DFT results

r²SCAN predicts that La2BiS (R-3m) has a volume of 30.9 Å^3/atom.
r²SCAN predicts that VCrFe10Pd4 (Cmmm) (remark: doubtful: it includes the strain energy of another functional's geometry) has a formation energy per atom of 0.06 eV atom⁻¹.
WC predicts that a (11-20)-oriented surface of BaAuO2 (R-3m) (slab thickness = 10.4 Å) has a DOS within ~0.2 eV of E_F of 1.544 states/eV per atom.
r²SCAN predicts that Nb4Pt5Sn5 (P1) has a lattice parameter a of 6.246 Å, a lattice parameter b of 7.620 Å and a unit-cell edge length c of 7.620 Å.
GGA-PBEsol gives the (100) surface of SmFeO3 (Pnma) (10.6 Å film) (remark: doubtful) a DOS within ~0.2 eV of E_F of 1.800 states/eV per atom, a spin polarisation of the electronic states near the Fermi level of 27.97 % and a maximum spin magnetic moment on a single atom of 5.147 μ_B.
r²SCAN gives the (11-20) surface of CrTiHfN3 (P3m1) (6.1 Å film) (remark: not the ground state) a workfunction of 3.51 eV.
HISS+SOC gives the (10-10) surface of Ca3PtAl3Sn2 (P-62m) (12.5 Å film) a calculated band gap of 0.00 eV.
AM05 predicts that a Hf_Sb center in SbFeO2F2 (C2/c) (1 in every 6 substituted) (remark: doubtful: it includes the strain energy of another functional's geometry) has a ΔE_sub of -5.57 eV.